Crystal  Space group  Method  Remark  Formation energy from the elements [eV/atom]
GaBiTe  Pnma  DFT (r2SCAN)  doubtful: it includes the strain energy of another functional's geometry  -0.26
cubic Rh$_2$NbMg  Fm$\bar{3}$m  DFT (PBEsol)  -  -0.47